Simulation summary

Within r2SCAN with HSE06's shift, amorphous Ge–Te (41 at.% Ge and 59 at.% Te) (remark: a learned potential made the glass; this method failed a lab check: Tauc gap, between like materials) is found to have a calculated Tauc gap of 0.403 eV.
Within r2SCAN with HSE06's shift, amorphous ZrBiNbOx (Zr:Bi:Nb = 51:29:20) (remark: a learned potential made the glass) is found to have a calculated Tauc gap of 3.93 eV and a refractive index at 633 nm of 2.275.
amorphous HfAlZrTaOx (Hf:Al:Zr:Ta = 40:30:16:14) was studied in r2SCAN with HSE06's shift (remark: a learned potential made the glass), where its calculated Tauc gap equals 5.19 eV and its refractive index at 633 nm equals 2.022.
amorphous Si45Y35B20 oxynitride with 50% N was studied in r2SCAN with HSE06's shift (remark: a learned potential made the glass), where its calculated Tauc gap equals 4.21 eV and its refractive index at 633 nm equals 1.981.
amorphous NbBiOx (Nb:Bi = 73:27) was studied in r2SCAN with HSE06's shift (remark: a learned potential made the glass), where its calculated Tauc gap equals 3.84 eV and its refractive index at 633 nm equals 2.238.
Within r2SCAN with HSE06's shift, amorphous TaBiOx (Ta:Bi = 76:24) (remark: a learned potential made the glass) is found to have a calculated Tauc gap of 4.33 eV and a refractive index at 633 nm of 2.142.
Within r2SCAN with HSE06's shift, amorphous As–Sb–Se (22 at.% As, 5 at.% Sb and 73 at.% Se) (remark: a learned potential made the glass; this method failed a lab check: Tauc gap, between like materials) is found to have a calculated Tauc gap of 1.50 eV.
Within r2SCAN with HSE06's shift, amorphous Al-Si-O-N (cation ratio Al:Si = 50:50, N/(N+O) = 0.07) (remark: a learned potential made the glass) is found to have a calculated Tauc gap of 5.91 eV and a refractive index at 633 nm of 1.604.